First-principles data

| Crystal | Case | Theory | Remark | Quadrupole coupling C_Q of ⁶⁷Zn [MHz] |
|---|---|---|---|---|
| amorphous InGaZnO4 (a-InGaZnO4) | Zn atom (bonded to 4 O at 1.93 to 2.01 Å), defect-free, quenched sample 2 | HSE06 on r²SCAN geometries | such values missed their lab check; a learned potential made the glass | 22.2 |